Computed values

With DFT (r2SCAN), we obtain for Ta at the (112̄4)[11̄00] symmetric tilt grain boundary of hcp Ru (one solute per 0.65 nm² of boundary area) (remark: not checked against measurements; the host has moments that may be an artifact) an E(solute at its as-cleaved free-surface site) − E(solute on a substitutional site in bulk Ru) of -0.34 eV.

With DFT (r2SCAN), we obtain for Ta at the coincidence-site interface joining Ru(0001) to TiN(001) (1 solute per 1.01 nm², 16:11 surface unit cell match, twist angle 4.3°, TiN strain 3.1% and -0.2%) (remark: not checked against measurements; an idealized interface, with no sites tried inside the TiN) an E_seg^FS, solute from a bulk substitutional site in Ru to the TiN fracture surface (negative = binding) of 4.59 eV.